First-principles data

Task: estimate the rev-vdW-DF2 result for TiIrSi (P31m).
Answer: mean density of states in a window of roughly ±0.4 eV centred on EF 0.667 states/eV per atom

Task: estimate the r2SCAN result for Ga_Si in LuAuSi (P-6m2) (on 1 of 8 sublattice sites).
Answer: ΔE_sub -0.3 eV